DFT results

Compound, Symmetry, System, Method, Result
rhombohedral AlAu₄ (101̄1) surface, "R3̄m, #166", 10.3 Å thin film, PET-OMat-S (machine-learned potential), γ_surf 0.77 J/m^2
rhombohedral Zn₂HgMg₂Te₅, "R3m, #160", -, PET-OMat-S (machine-learned potential), volume 33.0 Å3/atom
orthorhombic HfO₂ (001) surface, "Pbca, #61", 15.3 Å thin film, GGA-PBE, ionization potential (IP) 7.22 eV
delafossite InCuO₂ (112̄0) surface, "R3̄m, #166", 10.1 Å thin film, GGA-PBE, mean nearest-neighbour (NN) spacing 1.920 angstrom; film thickness measured between the outermost atomic centers 8.413 angstrom; separation of the closest pair of atoms 1.827 angstrom